optB88-vdW//rev-vdW-DF2 predicts that Al(CH3)2 adsorbed on Al-terminated θ-CuAl2(001) precovered with 2.2 acac per nm² (1.83 nm² cell, acac: acetylacetonate) (remark: the same calculation in rev-vdW-DF2 missed its lab check on clean surfaces; the surface itself rearranges; the layer has a lower arrangement that the search missed) has a formation energy (against Al(s), CH4(g) and H2(g)) of 0.39 eV. HSE06 hybrid DFT gives F-doped amorphous In-Ga-O (one F_O, In:Ga = 2:1) (threefold O site in the pristine host with Ga at 1.83 Å and In at 2.03 and 2.11 Å, EF = EC, ½F2 and ½O2 as references) (remark: a learned potential made the glass; not checked against measurements; one site in one model; the ion has left its site, so it's more like an interstitial near a neutral vacancy) a formation energy (charge -1) of 0.99 eV. HISS gives oxygen vacancy near the SiO2/Si(001) interface (d = 3.1 Å into a-SiO2 from interface 2, 2 Si nearest neighbors, EF − EV(Si) = 0, O2-molecule chemical potential) (remark: one site in one model; probably a metastable form; the defect moves or rebonds away from this site; not converged with the cell's size; not checked against measurements) a formation energy (charge +2) of 7.36 eV. rev-vdW-DF2 predicts that Al(C2H5)3I(ads) on Al3Ta(110) with Al termination (remark: this method missed its lab check) has a formation energy (against Al(s), CH4(g), HI(g) and H2(g)) of 1.67 eV. r2SCAN+rVV10//rev-vdW-DF2 predicts that cyclo-C(C)CHCHCHCH adsorbed on Rh(111) (remark: the same calculation in rev-vdW-DF2 missed its lab check; the slab's lower magnetic state isn't used) has a formation energy (against CH4(g) and H2(g)) of 6.22 eV. RPBE//rev-vdW-DF2 gives the molybdenum complex Mo(cyclo-CCHCHCHCHCH)(CO)3 adsorbed on the (110) face of Mo (remark: the same calculation in rev-vdW-DF2 missed its lab check) a formation energy (against Mo(s), CH4(g), H2O(g) and H2(g)) of 11.16 eV. rev-vdW-DF2 predicts that cyclo[C(CHCH2)CHCHCHCH]* on Ru/Si-terminated CsCl-type RuSi(110) (remark: this method missed its lab check) has a formation energy (against CH4(g) and H2(g)) of 6.94 eV. RPBE//rev-vdW-DF2 predicts that TiBr2 adsorbed on the Si-terminated TiSi(210) surface (b < c < a) (remark: the same calculation in rev-vdW-DF2 missed its lab check) has a formation energy (against Ti(s), HBr(g) and H2(g)) of -3.30 eV. rev-vdW-DF2 gives AlH(CH2CHCH2) adsorbed on Al/Rh-terminated RhAl(110) (remark: this method missed its lab check) a formation energy (against Al(s), CH4(g) and H2(g)) of 1.22 eV. HSE06 hybrid DFT predicts that vacant O site in low-density amorphous InGaZnO4 (mass density 4.75 g/cm³) (mean over 4 sites with 1 In + 1 Ga + 1 Zn around the O site, Fermi level at the conduction band minimum, against ½O2) (remark: a learned potential made the glass; not checked against measurements) has a formation energy (charge 0) of 3.41 eV. rev-vdW-DF2 predicts that CF adsorbed on Ru(0001) precovered with 3.9 C per nm² (1.02 nm² cell) (remark: this method missed its lab check on clean surfaces; the search may have missed a lower arrangement of the layer) has a formation energy (against CH4(g), HF(g) and H2(g)) of 1.52 eV and a change in adsorption energy from the clean surface (positive if weaker) of 0.48 eV. HSE06 hybrid DFT gives H_i point defect near the interface of a-SiO2 on a-InGaZnO4 (distance to interface 1 = 1.0 Å, in a-InGaZnO4, CN(O) = 1 at q = +1, CN(Ga) = 2 at q = -1, EF - E_VBM(a-InGaZnO4) = 0, μ referenced to H2 molecules) (remark: one site in one model; not checked against measurements) a formation energy (charge +1) of -3.37 eV, a formation energy (charge 0) of 2.50 eV and a formation energy (charge -1) of 4.18 eV. r2SCAN meta-GGA gives interstitial carbon near the interfaces of SiO2 on the polar basal faces of 4H-SiC (0.9 Å into the amorphous SiO2 from interface 2, the C face, (000-1), of 4H-SiC against SiO2, bonded to 2 O + 1 Si at charge +1, bonded to 2 O + 2 Si at charge -2, Fermi level at the VBM of 4H-SiC, against graphite) (remark: one site in one model; includes a wider rearrangement of the stack; the defect moves or rebonds away from this site; not converged with the cell's size; not checked against measurements) a formation energy (charge -2) of 8.63 eV. HISS predicts that an O vacancy near the interface of amorphous HfO2 on amorphous Al2O3 (1.7 Å into the amorphous HfO2 from interface 2, at a site bonded to 1 Al + 2 Hf, Fermi level at the VBM of amorphous HfO2, against O2 molecules) (remark: one site in one model; includes a wider rearrangement of the stack; the carrier is trapped on other atoms nearby; not converged with the cell's size; not checked against measurements) has a formation energy (charge +1) of 1.40 eV. r2SCAN meta-GGA gives a lone aluminum atom adsorbed on the (111) plane of its own fcc crystal (Al) (bulk-truncated surface, enlarged supercell with 150 sites) (remark: not checked against measurements) a formation energy (against the bulk) of 0.91 eV. rev-vdW-DF2 gives star-C4 adsorbed on Al/Ir-terminated IrAl(110) (star-C4: three bare carbon atoms around a fourth) (remark: this method missed its lab check) a formation energy (against CH4(g) and H2(g)) of 9.22 eV.